Calculated properties

At the r2SCAN level, the (310) facet of Ca2 Ni3 O8 in C2/m (non-spin-polarized) shows a surface energy γ of 1.50 J m-2.
According to r2SCAN+rVV10, the (11-22) surface of CsK2 in P63/mmc has a surface energy γ of 0.12 J m-2.
According to r2SCAN, the (40-41) surface of ZrNb3N4 in P-6m2 has a surface energy γ of 2.52 J m-2.
According to r2SCAN, the (213̄1) facet of Hg1 In1 Y1 in P6̄2m has a surface energy γ of 0.98 J m-2.
According to r2SCAN, the (211) facet of Ir1 Ni3 Sc4 in Im3̄m (non-spin-polarized) has a surface energy γ of 1.67 J m-2.
According to r2SCAN+rVV10, the (10-1) surface of V3Si2O8 in P21/c has a surface energy γ of 1.26 J m-2.
At the r2SCAN level, the (101) facet of O3 Ta1 Zn1 in P1̄ shows a surface energy γ of 0.74 J m-2.
At the r2SCAN+rVV10 level, the (110) facet of Cu1 Ga3 N20 O56 in C2 (remark: may be polar) shows a surface energy γ of 0.24 J m-2.